Simulation summary

We ran HSE06+D3(BJ) on C18H8N4O2 [C2/m, No. 12] (at 2 GPa) and found that its softest optical mode frequency at q = 0 (negative if unstable) is 59.80 cm⁻¹.

When Ta2Co9Ni [P4/mmm] is calculated with EAM (force field), the softest optical mode frequency at q = 0 (negative if unstable) is 85.75 cm⁻¹.

When AuGa6Sr [P4/mmm, No. 123] is calculated with DFT-PBEsol, the softest optical mode frequency at q = 0 (negative if unstable) is 30.49 cm⁻¹.

We ran PET-OMAD-S (machine-learned potential) on AuGaSc [Imm2, No. 44] and found that its softest optical mode frequency at q = 0 (negative if unstable) is 44.90 cm⁻¹.

When Ti4MoIr3 [I4/mmm] is calculated with PET-OMat-S (machine-learned potential), the softest optical mode frequency at q = 0 (negative if unstable) is 106.6 cm⁻¹.

We ran PET-MAD-S 1.6 (machine-learned potential) on Ga3HfZn3 [R-3m, No. 166] and found that its softest optical mode frequency at q = 0 (negative if unstable) is 25.28 cm⁻¹.

When Ag2Al2Cu [C2/m, No. 12] is calculated with PET-OMat-S (machine-learned potential), the softest optical mode frequency at q = 0 (negative if unstable) is 75.70 cm⁻¹.

When Al23V4 [P63/mmc, No. 194] is calculated with DFT-r2SCAN, the softest optical mode frequency at q = 0 (negative if unstable) is 74.21 cm⁻¹.

We ran PET-OMat-S+D3(BJ) (machine-learned potential) on Mo3S2Se4 [Cm] and found that its softest optical mode frequency at q = 0 (negative if unstable) is 98.07 cm⁻¹.

When Ag3La4Pd [Pmm2, No. 25] is calculated with SevenNet-l3i5 (machine-learned potential), the softest optical mode frequency at q = 0 (negative if unstable) is 25.36 cm⁻¹.

When AuHf5Pt4 [P4/mmm, No. 123] is calculated with PET-OMat-S (machine-learned potential), the softest optical mode frequency at q = 0 (negative if unstable) is 25.53 cm⁻¹.

We ran DFT-PBEsol on AgAs4BC4 [P-43m, No. 215] and found that its softest optical mode frequency at q = 0 (negative if unstable) is -44.03 cm⁻¹, its mean clamped-ion dielectric constant is 4.145, its photon energy at which the absorption coefficient reaches 10 μm⁻¹ is 2.629 eV, its R(589 nm) is 21.86 %, its refractive index at a wavelength of 589 nm is 2.756 and its optical constant k at λ = 589 nm is 0.000.

When CoNi5 [P4/mmm, No. 123] is calculated with MEAM (force field), the softest optical mode frequency at q = 0 (negative if unstable) is 109.7 cm⁻¹.

When C12H12CrO6 [R3, No. 146] (at 0.5 GPa) is calculated with rVV10, the softest optical mode frequency at q = 0 (negative if unstable) is 81.18 cm⁻¹.

We ran PET-MAD-S 1.6 (machine-learned potential) on Ge3Si2Sn5 [Imm2, No. 44] and found that its softest optical mode frequency at q = 0 (negative if unstable) is 41.89 cm⁻¹.

We ran rVV10 on C32H34N2O2S2 [P-1, No. 2] (at 1.5 GPa) (remark: doubtful: the cell isn't fully relaxed) and found that its softest optical mode frequency at q = 0 (negative if unstable) is 42.94 cm⁻¹.

When AsAu4Bi2PSr4 [P3m1, No. 156] is calculated with PET-MAD-S 1.6 (machine-learned potential), the softest optical mode frequency at q = 0 (negative if unstable) is 27.83 cm⁻¹.

When C12H16HgN2S8 [C2/m, No. 12] is calculated with PET-OMAD-S+D3(BJ) (machine-learned potential), the softest optical mode frequency at q = 0 (negative if unstable) is -40.96 cm⁻¹.

When CoGdGe3 [Pmn21, No. 31] is calculated with PET-OMat-S (machine-learned potential), the softest optical mode frequency at q = 0 (negative if unstable) is 57.12 cm⁻¹.

We ran r2SCAN+D3(BJ) on H8Si [I-4m2, No. 119] (at 0.5 GPa) and found that its softest optical mode frequency at q = 0 (negative if unstable) is 62.96 cm⁻¹.

We ran DFT-PBEsol on K2NbS4V [P-6m2, No. 187] and found that its softest optical mode frequency at q = 0 (negative if unstable) is 56.43 cm⁻¹.

We ran MACE-MPA-0 (machine-learned potential) on CrCo2Ir2ZnGa2 [P4mm] and found that its softest optical mode frequency at q = 0 (negative if unstable) is 83.68 cm⁻¹.

When CsNbO3 [R3m, No. 160] is calculated with r2SCAN+D3(BJ)-ATM, the softest optical mode frequency at q = 0 (negative if unstable) is 156.3 cm⁻¹, the mean clamped-ion dielectric constant is 4.408, the direction-averaged n(0) is 2.099 and the extraordinary minus ordinary refractive index is -0.188.

When Al2As3Ga2Sb [R3m, No. 160] is calculated with GFN1-xTB (tight binding), the softest optical mode frequency at q = 0 (negative if unstable) is 12.70 cm⁻¹.

When Cd4S2SeTe [P3m1, No. 156] (-2% uniaxial strain along [0001]) is calculated with DFT-PBEsol, the softest optical mode frequency at q = 0 (negative if unstable) is 23.63 cm⁻¹.

We ran PET-OMat-S (machine-learned potential) on GaHfZn [P63/mmc, No. 194] and found that its softest optical mode frequency at q = 0 (negative if unstable) is 51.11 cm⁻¹.

When Be3HgS3Te [R3m, No. 160] is calculated with SOGGA, the softest optical mode frequency at q = 0 (negative if unstable) is 15.44 cm⁻¹.

We ran PET-OMAD-S (machine-learned potential) on Al3Nb4 [I4/mmm, No. 139] and found that its softest optical mode frequency at q = 0 (negative if unstable) is 84.42 cm⁻¹.

When As2Ga7PSb4 [R3m, No. 160] is calculated with PET-OMAD-S (machine-learned potential), the softest optical mode frequency at q = 0 (negative if unstable) is 27.23 cm⁻¹.

We ran DFT-PBEsol on a sheet of As2Se3 and found that its softest optical mode frequency at q = 0 (negative if unstable) is 48.68 cm⁻¹.

We ran Stillinger-Weber (force field) on S6SeTeZn8 [Pm, No. 6] and found that its softest optical mode frequency at q = 0 (negative if unstable) is 82.74 cm⁻¹.

We ran rVV10 on Hf2TaPtS8 [P3m1] and found that its softest optical mode frequency at q = 0 (negative if unstable) is 18.22 cm⁻¹.